Calculated properties

At the r2SCAN meta-GGA level, TaO(PO4) (Pnma) shows a magnetic moment per atom of 0.00 μB/atom.